Computed values

amorphous oxide of Ga and Zn in the atomic ratio 1:5, Zn atom (bonded to 3 O; to 4 O without the defect; 2.42 Å from the defect) at an O vacancy holding one H (charge +1; as H on metal; the missing O was bonded to 1 Ga and 2 Zn; nearest metals Ga at 1.8 Å, Zn at 1.9 Å, Zn at 2.4 Å, Zn at 3.3 Å and Zn at 3.6 Å) / HSE06 on r²SCAN geometries (remark: such values missed their lab check; a learned potential made the glass) / nuclear quadrupole coupling constant C_Q of ⁶⁷Zn: -62.9 MHz
amorphous oxide of Ga and Zn in the atomic ratio 1:2, Zn atom (bonded to 4 O; 2.48 Å from the defect) at interstitial H (charge -1; as a hydroxyl; nearest metals Zn at 2.5 Å, Ga at 2.5 Å, Zn at 2.6 Å, Zn at 2.7 Å and Zn at 3.0 Å) / LAK on r²SCAN geometries (remark: such values missed their lab check; a learned potential made the glass; metals trap two of the electrons, and in HSE06 such forms are almost never as stable as charge +1; includes a lasting rearrangement of the glass) / nuclear quadrupole coupling constant C_Q of ⁶⁷Zn: 29.1 MHz
amorphous In-Zn oxide (In:Zn = 1:3), Zn atom (bonded to 4 O at 1.85 to 2.21 Å), defect-free, quenched sample 6 / HSE06 on r²SCAN geometries (remark: such values missed their lab check; a learned potential made the glass) / nuclear quadrupole coupling constant C_Q of ⁶⁷Zn: -39.9 MHz
amorphous oxide of Ga and Zn in the atomic ratio 1:1, Zn atom (bonded to 4 O at 1.94 to 2.01 Å), defect-free, quenched sample 7 / HSE06 on r²SCAN geometries (remark: such values missed their lab check; a learned potential made the glass) / nuclear quadrupole coupling constant C_Q of ⁶⁷Zn: 11.6 MHz
amorphous oxide of In and Zn in the atomic ratio 1:5, Zn atom (bonded to 4 O; 2.51 Å from the defect) at interstitial H (charge -1; as a hydroxyl; nearest metals Zn at 2.5 Å, Zn at 2.5 Å, Zn at 2.6 Å, Zn at 2.7 Å and In at 2.9 Å) / r2SCAN (remark: such values missed their lab check; a learned potential made the glass; it may ionize in a larger cell; metals trap two of the electrons, and in HSE06 such forms are almost never as stable as charge +1; includes a lasting rearrangement of the glass) / nuclear quadrupole coupling constant C_Q of ⁶⁷Zn: 20.6 MHz / asymmetry η_Q of the quadrupole coupling tensor: 0.86
amorphous In-Zn oxide (In:Zn = 1:2), Zn atom (bonded to 4 O; 2.52 Å from the defect) at interstitial H (charge +1; as a hydroxyl; nearest metals Zn at 2.5 Å, In at 2.6 Å, Zn at 2.6 Å, Zn at 2.6 Å and In at 3.0 Å) / LAK on r²SCAN geometries (remark: such values missed their lab check; a learned potential made the glass; includes a lasting rearrangement of the glass) / nuclear quadrupole coupling constant C_Q of ⁶⁷Zn: 27.0 MHz